HSE03 predicts that a Ta atom occupying a Ti lattice site in Ti2SiGeO8 (Immm) (substituted fraction x = 1/6) (remark: doubtful: a missing or small moment may come from starting with too little spin, or none) has a calculated largest energy gap near the Fermi level of 2.432 eV, a calculated HOMO-LUMO gap of 0.000 eV, a total magnetic moment per cell of 0.000 μ_B and a largest on-site spin moment of 0.000 μ_B.